Y₄Ge₅Si₂ in P2/m; DFT-r2SCAN; shear modulus: 47 GPa; Young's modulus E: 119 GPa
TlAlI₄ in P2₁/c; r²SCAN+rVV10; shear modulus: 5 GPa; Young's modulus E: 12 GPa
Zn₇TiTa₈O₂₈ in P1; DFT-r2SCAN; shear modulus: 51 GPa; Young's modulus E: 134 GPa
Y2GeS in R-3m; DFT-r2SCAN; shear modulus: 48 GPa; Young's modulus E: 119 GPa
ZrSn₂F₈ in P1̄; r²SCAN+rVV10; shear modulus: 15 GPa; Young's modulus E: 36 GPa
ZrCuZn₅ in P4/mmm; DFT-r2SCAN; shear modulus: 56 GPa; Young's modulus E: 142 GPa
Mg₂Si₅N₈ in P2₁; DFT-r2SCAN; shear modulus: 98 GPa; Young's modulus E: 236 GPa
Ac₂HgS₄ in C2/m; DFT-r2SCAN; shear modulus: 16 GPa; Young's modulus E: 42 GPa